Computed values

r2SCAN, from the optical spectrum predicts that Sc2TiN3 (I4/mmm) has a plasma energy of the free electrons of 4.99 eV. r2SCAN+U predicts that double perovskite CrSr2SbO6 (C2/m, No. 12) has a volume of 12 Å³/atom. r2SCAN meta-GGA predicts that orthorhombic zirconium cobalt hydride (ZrCoH3) (Cmcm, No. 63) has a highest vibration at Γ, without the longitudinal shift of 1480 cm⁻¹, a lowest optical vibration of 141 cm⁻¹ and a frequency of H in step with its own copies of 1130 cm⁻¹. r2SCAN with the coupling to phonons predicts that TiNb2 (P-3m1) has a Sommerfeld coefficient γ in r2SCAN of 24.92 mJ/(mol K²). DD-r2SCANH with spin-orbit coupling predicts that tetragonal MgKSb (P4/nmm, No. 129) has a computed band gap of 2.2 eV. r2SCAN meta-GGA predicts that tetragonal UPaN2 (P4/mmm, No. 123) has a computed band gap of 0.0 eV. r2SCAN+rVV10, averaged at 300 K gives trigonal ScCuTe2 (P3m1, No. 156) a mean hole mass of 0.37 mₑ. r2SCAN meta-GGA gives trigonal Ga2CaH2 (P-3m1, No. 164) a density of 4.23 g/cm³, an energy above competing phases of -30 meV/atom, a cohesive energy of 2.93 eV/atom and a states at Fermi level of 0.04 per eV per atom. r2SCAN meta-GGA gives cadmium metagermanate ilmenite (R-3, No. 148) a computed Kane energy of the transition across the least direct gap of 1.38 eV. r2SCAN meta-GGA predicts that tetragonal URb4O5 (I4/m, No. 87) has a computed band gap of 2.4 eV. r2SCAN+rVV10 gives trigonal ThK2I6 (P-31m, No. 162) a formation energy of -1.5 eV/atom. r2SCAN with independent particles and r2SCAN's gap, at long wavelengths predicts that ZnSiSb2 (I-42d) has a long-wave birefringence by independent particles of 0.040 and a long-wave refractive index by independent particles of 3.81. DFT (PBEsol) gives Sc2ZrIn (P4/mmm) (compare: mixture) a band gap in PBEsol of 0.00 eV. r2SCAN meta-GGA gives hexagonal Bi2Li3K (P63/mmc, No. 194) a volume of 27 Å³/atom. Boltzmann equation in PET-MAD, on a structure that the potential relaxed and DFT didn't gives trigonal La2Sr3Br12 (P-3, No. 147) (temperature: 300) a mean lattice thermal conductivity at 300 K by the Boltzmann equation in a learned potential of 0.85 W/(m K), a lattice thermal conductivity in its best direction at 300 K by the Boltzmann equation in a learned potential of 0.89 W/(m K), a lattice thermal conductivity in its worst direction at 300 K by the Boltzmann equation in a learned potential of 0.82 W/(m K), a ratio of the best direction's lattice thermal conductivity to the worst's at 300 K by the Boltzmann equation in a learned potential of 1.08, a mean lattice thermal conductivity with one isotope of each element at 300 K by the Boltzmann equation in a learned potential of 0.85 W/(m K) and a mean width of the phonons, as a share of their frequency, at 300 K by the Boltzmann equation in a learned potential of 3.9 %. r2SCAN+rVV10 predicts that monoclinic NbNa3Se4 (C2, No. 5) has a formation energy of -1.2 eV/atom. r2SCAN+rVV10 gives HfSiS (P4/nmm) a share of sunlight that a flat surface absorbs of 54 %, a plasmonic quality −ε1/ε2 at 633 nm of 0.00, a reflectance at 633 nm of 44 %, a transmittance of daylight through a film 10 nm thick of 33 % and a contrast of the reflectance between polarisations at 633 nm of 6 points. r2SCAN+rVV10 predicts that LiAl2Se3I (Cm) has a computed gap's slope with the logarithm of the volume of -0.92 eV, a gap's slope with pressure of 31.3 meV per GPa and a computed least direct gap's slope with the logarithm of the volume of 0.88 eV. DFT (PBEsol) gives orthorhombic CdAgLuSe3 (Imm2, No. 44) a volume of 22 Å³/atom. r2SCAN+rVV10 predicts that LiPd5Bi3 (P63/mcm) has a volume of 19 Å³/atom. r2SCAN meta-GGA gives triclinic Cu2As3P (P-1, No. 2) a computed band gap of 0.7 eV. r2SCAN meta-GGA predicts that tetragonal RuYAsO (P4/nmm, No. 129) has a volume of 16 Å³/atom. r2SCAN meta-GGA predicts that trigonal Li6NS (P-3m1, No. 164) (remark: the magnetic order is undecided) has a magnetic moment of 0.0 μB/atom. r2SCAN meta-GGA gives monoclinic BaBe2P2O8 (C2/c, No. 15) a formation energy of -2.9 eV/atom.